Simulation summary

Ru (Fm-3m), isotropic in-plane tensile strain, (110) orientation, out-of-plane lattice spacing optimized | r²SCAN (remark: past the first instability in r2SCAN) | distance between the Ru-Ru neighbours that the load stretches most (at 4% biaxial strain) 2.783 Å | distance between the Ru-Ru neighbours that the load stretches most (at 6% biaxial strain) 2.837 Å | distance between the Ru-Ru neighbours that the load stretches most (at 8% biaxial strain) 2.890 Å | distance between the Ru-Ru neighbours that the load stretches most (at 10% biaxial strain) 2.944 Å | distance between the Ru-Ru neighbours that the load stretches most (at 12% biaxial strain) 2.997 Å | distance between the Ru-Ru neighbours that the load stretches most (at 14% biaxial strain) 3.051 Å